{"formula": "CuBSeS", "sg": "No. 9", "case": "B–Cu exchange defect, charge: 0", "xc": "r2SCAN meta-GGA", "ΔE for site exchange of a nearby atom pair [eV]": 2.26}